First-principles data

When Cu8OsSi3Se12 [P1] is calculated with r2SCANh, the calculated band gap with spin-orbit coupling is 0.83 eV, the density is 5.78 g/cm³ and the energy above competing phases is 72 meV/atom.